Computed values

When a free-standing (010) nanofilm (thickness 0.62 nm) of titanium disilicide [Fddd, no. 70] (with a the shortest axis and c the longest, 9 atomic layers, both faces Si-terminated and cut 0.72 Å above the next Ti layer, with 4.9 H atoms/nm² adsorbed in an ordered layer on the top face, 300 K, current along [100]) is calculated with r²SCAN (remark: not checked against measurements), the ballistic conductance per width is 2.52 G₀/nm, the ballistic conductance per cross-sectional area is 0.316 ×10¹⁵ S/m², the ratio to the bulk's ballistic conductance per area is 0.473, the ratio to the bulk's conductivity (at the same constant relaxation time) is 0.262 and the ratio to the clean film's ballistic conductance (along the same crystal direction) is 0.627.
We ran r2SCAN+rVV10 on one N2 molecule in amorphous SnO2 (at one cell's bottleneck, in a ring of 6 Sn and 6 O atoms, centred 1.28 Å from the nearest atom of the undisturbed glass, closest contact N to O 2.17 Å, at the transition state) (remark: a learned potential made the glass; bonds of the glass change; for the intact gas, which may also react with the glass; a lower path may be missing) and found that its harmonic wavenumber of the guest with the glass held still (highest mode) is 2360 cm-1, its harmonic wavenumber of the guest with the glass held still (2nd highest mode) is 430 cm-1, its harmonic wavenumber of the guest with the glass held still (3rd highest mode) is 370 cm-1, its harmonic wavenumber of the guest with the glass held still (4th highest mode) is 350 cm-1 and its harmonic wavenumber of the guest with the glass held still (5th highest mode) is 250 cm-1.
When a Zn atom (bonded to 5 O; 3.16 Å from the defect) at an O vacancy holding one H (charge -1; as H on metal; the missing O was bonded to 3 In; nearest metals In at 1.9 Å, In at 2.2 Å, In at 2.2 Å, Zn at 3.5 Å and Zn at 3.5 Å) in a-In–Ga–Zn–O with cation ratio In:Ga:Zn = 3:1:2 is calculated with r²SCAN (remark: such values missed their lab check; a learned potential made the glass; it may ionize in a larger cell; metals trap two of the electrons, and in HSE06 such forms are almost never as stable as charge +1; includes a lasting rearrangement of the glass; the sign means little, as η is near 1), the quadrupole coupling C_Q of ⁶⁷Zn is -6.8 MHz and the field-gradient asymmetry η is 0.98.
We ran transition-state theory on RPBE on an isolated Ge adatom on Ni(111) (remark: the same calculation in r2SCAN+rVV10 missed its lab check on barriers; only a scale, as the barrier is under 3 kT) and found that its rate per path of hopping in the easiest direction (100 °C) is 1.2e+11 s⁻¹, its rate per path of hopping in the easiest direction (250 °C) is 2.7e+11 s⁻¹ and its rate per path of hopping in the easiest direction (400 °C) is 4.1e+11 s⁻¹.
We ran PBE0-D3(BJ)/SMD//B3LYP-D4 with no outer waters on the aqueous conversion of [Sc(H3SiO4)2(H2O)4]⁺ (octahedral, singlet, ligand bound by 2 O, protonated at O ×6) to [Sc(H3SiO4)2(H2O)5]⁺ (pentagonal bipyramidal, singlet, ligand bound by 2 O, protonated at O ×6) (balanced by liquid water; ligand, in any protonation state: silicate) (remark: not checked against measurements) and found that its standard Gibbs energy change at 25 °C is 21.3 kJ/mol.
We ran G0W0@ωB97X-D3(BJ)//ωB97X-D3(BJ) on gaseous Ru(PhEt)(chd) (name: (1,3-cyclohexadiene)(ethylbenzene)ruthenium) (remark: not checked against measurements) and found that its binding energy of occupied level 7 (counted from the highest, with levels of like energy grouped) is 10.5 eV, its binding energy of occupied level 8 (counted from the highest, with levels of like energy grouped) is 11.2 eV, its binding energy of occupied level 9 (counted from the highest, with levels of like energy grouped) is 12.1 eV, its binding energy of occupied level 10 (counted from the highest, with levels of like energy grouped) is 12.1 eV, its binding energy of occupied level 11 (counted from the highest, with levels of like energy grouped) is 12.8 eV and its binding energy of occupied level 12 (counted from the highest, with levels of like energy grouped) is 13.1 eV.
When the nitrogen-germanium pair (N$_{\mathrm{O}}$–Ge$_{\mathrm{Al}}$) in alpha-aluminum(III) oxide [R$\bar{3}$c, no. 167] (charge -1, spin 1/2, about C1 symmetry, nucleus: O with 3 Al at 1.79 to 1.91 Å, 2.39 Å from the atom with the most spin) is calculated with HSE (remark: this charge is never the stable one), the net p spin on the atom (in its PAW sphere) is 0.065 electrons.
When Er-doped polar orthorhombic HfO$_{2}$ (Pca2₁) with Er on 6.25% of cation sites and charge-compensating vacancies on 1.56% of O sites (clamped to the polar phase's (111) plane at 0% biaxial strain, in its own lowest orientation, one quasi-random Hf30Er2O63 cell) is calculated with r2SCAN+rVV10, the volume per cation site is 33.47 Å³ and the mean in-plane stress (positive if tensile) is 0.2 GPa.
When the reaction Br(g) → Br(surface) on Br/W(110) with 10.6 Br atoms nm⁻² adsorbed on the originally clean surface (0.85 nm² cell) is calculated with r2SCAN+rVV10 (remark: this method missed its lab check), the mean reaction energy (from zero up to this coverage) is -3.32 eV.
When oxygen vacancy in amorphous In–Ga–Sn–O (In:Ga:Sn = 4:1:1) is calculated with DD-PBE0 (remark: a learned potential made the glass; not checked against measurements), the standard deviation over sites of the lowest single-hop barrier (charge +2, the vacancy moves) is 0.43 eV.
We ran HSE on a carbon-for-oxygen substitution in baddeleyite (zirconium(IV) oxide) (on the O site with 3 Zr neighbours at a mean 2.09 Å, net spin 1 μB at charge +1 and 0 μB at charge 0, in a metastable form at charge 0) (remark: one charge is never the lowest (negative U); such values missed their lab check) and found that its relaxation energy (charge +1, from the geometry of charge 0) is 1.07 eV, its Huang Rhys factor (charge +1, from the geometry of charge 0) is 22, its effective phonon energy (charge +1, along the +1/0 configuration coordinate) is 43 meV, its relaxation energy (charge 0, from the geometry of charge +1) is 1.01 eV, its Huang Rhys factor (charge 0, from the geometry of charge +1) is 21 and its effective phonon energy (charge 0, along the +1/0 configuration coordinate) is 42 meV.
We ran r²SCAN on a free-standing (100) nanofilm (thickness 5.01 nm) of iridium [Fm$\bar{3}$m, no. 225] (26 atomic layers) (remark: not checked against measurements) and found that its excess energy over the bulk crystal (0 K) is 0.111 eV/atom and its excess energy per nominal surface area (0 K) is 3.12 J/m².
We ran rev-vdW-DF2 on NiCl adsorbed on Si-terminated NiSi2(111) precovered with 7.8 H per nm² (1.15 nm² cell) (remark: this method missed its lab check on clean surfaces; an adsorbed state may be short-lived) and found that its formation energy (against Ni(s), HCl(g) and H2(g)) is -0.58 eV and its change in adsorption energy from the clean surface (positive if weaker) is 0.77 eV.
We ran PBEsol ΔSCF on r2SCAN+rVV10 geometries on a surface N atom (bonded to 5 Ti, and to Ti of the adsorbate; 0.1 Å above the adsorbate-free surface's top heavy atom) beside the adsorbed product of the step TiCl4 → TiCl3* + Cl* on clean TiN(100) surface (coverage 0.86 per nm²) (remark: its lab check passed, but had no case like this; not fully relaxed in its magnetic state; the product may have lower forms) and found that its core-level N 1s binding energy (from the Fermi level, calibrated to one measured line) is 397.69 eV and its core-level N 1s binding-energy shift (relative to the substrate's own line) is 0.25 eV.
When the ligand transfer F* + Al(C2H5)3 → C2H5* + AlF(C2H5)2, which hands C2H5 to a top Al atom (originally bonded to 6 F) on α-AlF3(01-12) at its sixfold site (1.92 nm² cell) is calculated with rev-vdW-DF2//r2SCAN+rVV10 (remark: r2SCAN+rVV10 missed its lab check on barriers; a higher saddle may lie on the way; a lower path may exist; a more strongly bound state lies off this path; the product has a lower form), the overall barrier (largest rise from any state to a later one, desorption included) is 2.44 eV.
When the recoil ejection of OH from the surface of initially clean a-HfO$_{2}$ carrying 0.8 HBr per square nanometre (kick along the outward normal to the group OH as a whole, which has 2 O-Hf bonds to the surface and whose O lies 1.17 Å below the highest atom, 1.19 nm² cell at 0 K) is calculated with RPBE on r2SCAN geometries (remark: not checked against measurements; a learned potential made the glass), the frozen-atom removal energy (to take neutral OH far away with every atom frozen) is 5.97 eV.
When an O atom (neighbours Zn at 1.93 Å (which has 4 O), Zn at 1.95 Å (3 O), Ga at 1.96 Å (4 O), Zn at 1.97 Å (4 O); 2.86 Å from the defect) at an O vacancy (charge +2; the missing O was bonded to 4 Zn; nearest metals Zn at 2.4 Å, Zn at 2.5 Å, Zn at 2.5 Å, Zn at 2.7 Å and Zn at 3.6 Å) in amorphous Ga-Zn oxide (Ga:Zn = 1:5) is calculated with r2SCAN with a full core hole (remark: such values missed their lab check; a learned potential made the glass), the shift of the onset of the O K-edge absorption (relative to the same atom without the defect) is -0.20 eV and the shift of the centroid of the O K-edge absorption (relative to the same atom without the defect) is 0.04 eV.
When the gas-phase dissociative ionization e⁻ + Zr(OMe)4(NCMe) → Zr(OMe)4 + MeCN⁺ + 2 e⁻ (NCMe: acetonitrile) is calculated with ωB97M-V//ωB97X-D3(BJ) (remark: not checked against measurements), the thermochemical threshold energy at 0 K is 12.15 eV.
When the reaction Si-O + HBr → Si-Br + H-O of one molecule with one Si-O bond in MgSiO$_{3}$ in non-crystalline form (at one 1.61 Å bond picked as typical, with the attacked Si bonded to 4 O, and the leaving O to 1 Si and 2 Mg at angles of 112° and 125° to the bond) is calculated with r2SCAN on r2SCAN+rVV10 geometries (remark: the same calculation in r2SCAN+rVV10 missed its lab check on reaction energies; a learned potential made the glass; other bonds change too; the search is unsure in glasses with a metal; the molecule splits at another bond first; counted from a lower form of the glass), the reaction energy (from the free gas and the empty glass, negative if favourable) is 1.66 eV.
When Ti on La's site in hexagonal La2O3 [P-3m1] (charge +2, spin 1/2, about Cs symmetry, nucleus: La with 7 O at 2.33 to 2.76 Å, 2.76 Å from the atom with the most spin, mean of 2 alike) is calculated with r2SCAN on HSE06 geometries (remark: the isotropic part lacks core polarization), the isotropic ¹³⁹La hyperfine coupling a is -13.9 MHz and the axial ¹³⁹La hyperfine coupling b (A∥ = a + 2b) is -1.33 MHz.
When the first transition state in the aqueous cleavage of the Si-As bond of SiH2(OH)-AsH2 (a cluster model of arsenic-doped silicon) by water (helped by NH3) (3 further explicit waters, etchant at 1 mol/L, associative path; at this point: Si-O forms and H transfer) is calculated with B3LYP-D4/C-PCM, the Si-As distance (bond to the leaving group) is 2.395 Å, the magnitude of the imaginary frequency is 835 cm-1, the Si-O distance (forming bond) is 1.979 Å and the angle between the forming bond and the bond to the leaving group is 89 degrees.
We ran ωB97X-D3(BJ) on the complex of Nb(N(CH$_{3}$)$_{2}$)4(OOH) with HN(CH$_{3}$)$_{2}$ formed in the gas-phase protolysis of Nb(N(CH$_{3}$)$_{2}$)5 by H$_{2}$O$_{2}$ (singlet) and found that its entropy at 298 K and 1 bar relative to the separated reactants is -153.9 J/(mol K), its N-H distance (additional bond between the two reactants) is 1.60 Å, its N-H Mayer bond order (additional bond between the two reactants) is 0.17 and its total Hirshfeld charge on the first reactant's atoms is 0.15 e.
When an In atom (with a share of the trapped electrons; neighbours O at 2.12, 2.12 and 2.18 Å; nearest metal In at 2.85 Å; 3.11 Å from the defect) at interstitial H (charge -1; as a hydroxyl; nearest metals Zn at 2.4 Å, In at 2.5 Å, Zn at 2.6 Å, In at 2.8 Å and In at 3.1 Å) in amorphous In-Zn oxide (In:Zn = 2:1) is calculated with LAK on r2SCAN geometries (remark: such values missed their lab check, which had only other elements; a learned potential made the glass; metals trap two of the electrons, and in HSE06 such forms are almost never as stable as charge +1; includes a lasting rearrangement of the glass), the quadrupole coupling C_Q of ¹¹⁵In is 257 MHz and the field-gradient asymmetry η is 0.52.
When the intermediate in the aqueous cleavage of the Hf-O bond of Hf(OH)3-OTi(OH)3 (a cluster model of doped or mixed HfO2) by F⁻ (3 further explicit waters, etchant at 1 mol/L, a path on which the metal first binds the new group; at this point: with the bond whole and a new group other than water on the metal) is calculated with B3LYP-D4/C-PCM, the Hf-O distance (bond to the leaving group) is 2.089 Å, the Hf-F distance (new bond) is 2.024 Å and the angle between the new bond and the bond to the leaving group is 174 degrees.
When an ordered monolayer of the carboxylic acid C11H5F17O2 (R-COOH → RCOO* + H*, R = 1H,1H,2H,2H-perfluorodecyl, H* on a surface anion) on unpassivated (110) face of rutile-structured GeO$_{2}$ (2.24 molecules per nm², 2 per cell) is calculated with rev-vdW-DF2 (remark: not checked against measurements; sensitive to the slab's thickness), the reaction energy per molecule (from the uncoated surface and the gas, negative if favourable) is -2.76 eV and the reaction energy per area (from the uncoated surface and the gas, negative if favourable) is -6.2 eV/nm².
We ran r2SCAN ΔSCF on r2SCAN+rVV10 geometries on a C atom (in a molecule with no bond to the surface; bonded to 3 H and C) of intact adsorbed HexSH on Si(100)-2×1 surface saturated with H–Si–Si–OH dimers, all oriented the same way within a row (coverage 0.85 per nm²) (remark: its lab check passed, but had no case like this; the surface is metastable, as it has a lower form) and found that its core-level C 1s binding energy (from the vacuum level of the adsorbate-free surface, calibrated to one measured line) is 289.22 eV.
We ran binary-encounter-Bethe (BEB) theory on G0W0 levels//ωB97X-D3(BJ) on gaseous SiFI2 (name: fluorodiiodosilyl radical) (remark: not checked against measurements) and found that its total electron-impact ionization cross section at 70 eV is 14.5 Å², its total electron-impact ionization cross section at 100 eV is 13.5 Å², its total electron-impact ionization cross section at 200 eV is 10.1 Å², its total electron-impact ionization cross section at 500 eV is 5.70 Å² and its total electron-impact ionization cross section at 1000 eV is 3.40 Å².
When the vacancy-beryllium pair (V$_{\mathrm{Ga}}$–Be$_{\mathrm{Ga}}$) in wurtzite gallium mononitride (charge -2, spin 1, about C1 symmetry, nucleus: Ga with 4 N at 1.92 to 1.96 Å, 5.23 Å from the atom with the most spin) is calculated with HSE (remark: the isotropic part lacks core polarization), the isotropic ⁶⁹Ga hyperfine coupling a is -50.8 MHz and the axial ⁶⁹Ga hyperfine coupling b (A∥ = a + 2b) is 0.48 MHz.
When La migration by the vacancy mechanism in MoSi2 [I4/mmm] (on Si's site, paired with a vacancy of Si, rich limits set by the pure elements or spontaneous vacancies, ignoring other compounds) is calculated with r²SCAN (remark: this method missed its lab check; may not be converged with the cell's size; diffusion in real samples may be far faster), the activation energy of diffusion with equilibrium vacancies (Mo-rich) is 1.20 eV and the activation energy of diffusion with equilibrium vacancies (Si-rich) is 1.90 eV.
We ran LAK ΔSCF on r2SCAN geometries on a Ga atom (neighbours O at 1.91, 1.96, 1.97, 1.98 and 2.18 Å; H at 1.76 Å; nearest metal Zn at 2.91 Å; 1.76 Å from the defect) at interstitial H (charge -1; as H on metal; nearest metals Ga at 1.8 Å, In at 1.9 Å, Zn at 3.0 Å, In at 3.4 Å and In at 3.4 Å) in a-In–Ga–Zn–O with cation ratio In:Ga:Zn = 3:1:1 (remark: not checked against measurements; a learned potential made the glass; usually not the lowest form at this charge; without the cell's charged background, about 0.2 eV higher per unit of positive charge) and found that its core-level Ga 2p binding-energy shift (relative to its element's mean in the defect-free film) is -0.20 eV.
We ran r²SCAN on an In atom (bonded to 4 O; to 5 O without the defect; 2.79 Å from the defect) at an O vacancy holding two H (charge 0; as two H on metals; the missing O was bonded to 3 In and 1 Ga; nearest metals Ga at 1.9 Å, In at 2.3 Å, In at 2.4 Å, In at 2.8 Å and Zn at 3.3 Å) in amorphous InGaZnO$_{4}$ with a low mass density of 5.53 g cm⁻³ (remark: such values missed their lab check, which had only other elements; a learned potential made the glass; includes a lasting rearrangement of the glass) and found that its quadrupole coupling C_Q of ¹¹⁵In is -218 MHz and its field-gradient asymmetry η is 0.71.
We ran PBEsol on HSE06 geometries on the hydrogen-yttrium pair (H$_{\mathrm{i}}$–Y$_{\mathrm{Hf}}$) in hafnium zirconate [Pc, no. 7] (polar orthorhombic phase, Hf and Zr in alternate (001) planes, charge -1, spin 1/2, about C1 symmetry, nucleus: O with 1 H at 1.02 Å, 1 Hf at 2.11 Å, 1 Zr at 2.24 Å and 1 Y at 2.38 Å, 3.44 Å from the atom with the most spin) (remark: this charge is never the stable one) and found that its isotropic ¹⁷O hyperfine coupling a is -77.6 MHz, its axial ¹⁷O hyperfine coupling b (A∥ = a + 2b) is -9.86 MHz, its quadrupole coupling eQVzz/h of ¹⁷O is -5.90 MHz and its net spin on the atom (in its Voronoi cell) is 0.063 electrons.